Simulation summary

α-cristobalite SiO2(101) with 4.9 single silanols per nm², etch step (*O)3Si(CF3) + HF(g) → (*O)2SiF(CF3) + *OH (HF breaking the Si-O back bond), 1.63 nm² cell / HSE06-D3(BJ)//r2SCAN+rVV10 with a ωB97M-V cluster correction (remark: r2SCAN+rVV10 missed its lab check on barriers) / activation barrier (from the adsorbed state): 1.53 eV / transition-state energy (relative to the separated reactants): 1.04 eV / reverse barrier: 1.36 eV
otherwise uncovered silicon (001) surface with 2×1 periodicity, reaction CH2CH(CH3)2* → H* + CH2C(CH3)2(g) (β-hydride elimination; the group's β H atom goes to a surface Si atom that is two bonds from its site) at the two atoms of one dimer (Si-CH2CH(CH3)2 and Si-H), surface supercell of 2.36 nm² / rev-vdW-DF2//r2SCAN+rVV10 (remark: not checked against measurements; a state with two lone dangling bonds may have a lower, spin-polarized form) / activation barrier: 1.23 eV / reverse barrier (from the adsorbed products): 0.42 eV / overall barrier (largest rise from any state to a later one, desorption included): 1.82 eV